r²SCAN run on Ni3InAl2 [P4/mmm] finished: formation energy from the elements = -0.49 eV per atom